First-principles data

formula; space group; case; theory; remark; result; experiment
rhombohedral LuAu3Al7; R-3c; -0.5% uniaxial strain along [11-20]; DFT (PBE); -; "DOS within ~0.4 eV of EF 0.197 states/eV per atom; strain energy 0.172 meV/atom; uniaxial stress (tension positive) -0.643 GPa"; -
monoclinic TiIr3O8; C2/m; -; DFT (PBE); -; DOS within ~0.4 eV of EF 0.411 states/eV per atom; -
monoclinic Hf3NbO8; P2/m; -; DFT (r2SCAN); doubtful; DOS within ~0.4 eV of EF 0.229 states/eV per atom; -
TiTaNbIr9; P4mm; -; DFT (PBEsol); -; DOS within ~0.4 eV of EF 0.501 states/eV per atom; -
hexagonal HfMo2N3; P-6m2; -; WC; -; DOS within ~0.4 eV of EF 0.411 states/eV per atom; -
hexagonal HfMn2; P6_3/mmc; -; DFT-LDA; -; DOS within ~0.4 eV of EF 1.287 states/eV per atom; -
orthorhombic HfTa5Ti4Si6; Amm2; -; DFT (PBE); -; DOS within ~0.4 eV of EF 0.662 states/eV per atom; -
rhombohedral Ru2CoIrSi8; R3m; at 3 GPa; DFT (PBEsol); -; DOS within ~0.4 eV of EF 0.403 states/eV per atom; -
Ti8Al4CN3; P2/m; +1% biaxial strain in the (001) plane; DFT (PBE); doubtful: the average over energy may be far from the value at the Fermi level itself, and can even change the other way; DOS within ~0.4 eV of EF 0.451 states/eV per atom; -
CoAg; P63/mmc; spins ferromagnetic; SCAN; -; "DOS within ~0.4 eV of EF 0.590 states/eV per atom; spin polarisation near the Fermi level -54.60 %; maximum spin magnetic moment on a single atom 2.056 Bohr magnetons"; -
monoclinic Si2Ge2SSe7; Cm; -; vdW-DF-cx; doubtful; DOS within ~0.4 eV of EF 0.216 states/eV per atom; -
trigonal SnSi5C3Ge3; P3m1; -1% uniaxial strain along [0001]; GFN1-xTB (tight binding); -; "DOS within ~0.4 eV of EF 0.090 states/eV per atom; strain energy 0.969 meV/atom; uniaxial stress (tension positive) -1.833 GPa"; -
tetragonal YCu4Al8; I4/mmm; +1.5% biaxial strain in the (001) plane; DFT (r2SCAN); -; DOS within ~0.4 eV of EF 0.251 states/eV per atom; -
hexagonal LuLaIr6B4; P6/mmm; -; DFT (PBEsol); -; DOS within ~0.4 eV of EF 0.354 states/eV per atom; -
tetragonal HfZr3Au6In6; I-42m; -2.4% biaxial strain in the (001) plane; DFT (PBE); -; "DOS within ~0.4 eV of EF 0.637 states/eV per atom; half-trace of the in-plane stress tensor (compression negative) -3.623 GPa"; -
Co4NiSi10; R-3m; +1.5% shear strain between [1-100] and [0001]; DFT (r2SCAN); -; "DOS within ~0.4 eV of EF 0.275 states/eV per atom; strain energy 0.679 meV/atom; τ 1.141 GPa"; -
hexagonal HfCo6Ge3Si3; P-6m2; at 6 GPa; DFT-LDA; -; DOS within ~0.4 eV of EF 0.633 states/eV per atom; -
NbWSe4; P-3m1; -; PBE+D3(BJ); -; DOS within ~0.4 eV of EF 0.385 states/eV per atom; -
monoclinic Pd2PSb2Br; P2_1; -; DFT (r2SCAN); -; DOS within ~0.4 eV of EF 0.315 states/eV per atom; -
MnGa4; Im-3m; -; DFT-LDA; doubtful; DOS within ~0.4 eV of EF 0.438 states/eV per atom; -
cubic PdRh2O4; Fd-3m; -; DFT (PBE); doubtful; DOS within ~0.4 eV of EF 0.854 states/eV per atom; -
tungsten(IV) telluride (WTe2); -; 2D sheet; MS2; -; DOS within ~0.4 eV of EF 0.202 states/eV per atom; -
tetragonal LiMn2S4; I4_1/amd; on the lattice of LiMn2Se4; DFT-LDA; doubtful; "DOS within ~0.4 eV of EF 0.578 states/eV per atom; spin polarisation near the Fermi level 27.57 %"; -
Cr3Se4; C2/m; spins ferromagnetic; revTPSS; -; "DOS within ~0.4 eV of EF 0.318 states/eV per atom; spin polarisation near the Fermi level 67.01 %; maximum spin magnetic moment on a single atom 3.412 Bohr magnetons"; Cr3Se4 (C2/m): ordered moment = 3 μB (for Cr, 4.2 K, Cr II site)